First-principles data

According to LAK on r2SCAN geometries, titanium-doped Si3Ge (P-4m2) containing 7.5×10²⁰ cm⁻³ of substitutional Ti_Ge (6.25% of that sublattice) (ordered alloy, neutral dopants in a periodic supercell, undoped r2SCAN lattice parameters, without SOC) (remark: not checked against measurements) has a ΔE_VBM (doped minus undoped, host cores aligned) of -0.116 eV, an unfolded weight at the valence band edge E_v of 89 % and a Ti contribution to the valence band maximum of 13 %. According to LAK on r2SCAN geometries, thallium-doped Si3Ge (P-4m2) containing 7.5×10²⁰ cm⁻³ of substitutional Tl_Ge (6.25% of that sublattice) (ordered alloy, neutral dopants in a periodic supercell, undoped r2SCAN lattice parameters, without SOC) (remark: not checked against measurements) has a ΔE_VBM (doped minus undoped, host cores aligned) of 0.214 eV, an unfolded weight at the valence band edge E_v of 84 %, a Tl contribution to the valence band maximum of 7.8 %, a doping-induced conduction band edge shift (aligned at the host cores) of 0.035 eV, an unfolded weight at the conduction band edge E_c of 97 % and a CBM weight on Tl of 3.5 %.